First-principles data

We ran DFT-r2SCAN on a near-interface arsenic vacancy at the Al2O3/In0.5Ga0.5As(001) interface with cation termination (7.9 Å into the In0.5Ga0.5As from interface 1, the upper cation-terminated (001) face of In0.5Ga0.5As against Al2O3) (remark: one site in one model; one charge is only metastable; the defect moves or rebonds away from this site; the same calculation in HSE06 missed its lab check) and found that its defect transition level (-1/-3) above EV of In0.5Ga0.5As is 0.82 eV and its defect transition level (-2/-3) above EV of In0.5Ga0.5As is 0.79 eV.